{"formula": "NaLaHfZrO₆", "sg": "Cm, monoclinic", "xc": "DFT (PBEsol)", "energy of mixing from NaLaZr2O6 and NaLaHf2O6 in the Imm2 structure [meV/atom]": 0.334}